Calculated properties

The reaction acetone → acetone* (bound by its C and its O) on amorphous HfO2 film surface with an areal OH density of 6.7/nm² (supercell area of 1.19 nm²) was studied in r²SCAN+rVV10 (remark: this method missed its lab check on barriers; one patch of a glass that a learned potential made), where its activation barrier (from the adsorbed state) equals 0.44 eV and its transition-state energy (relative to the separated reactants) equals -0.62 eV.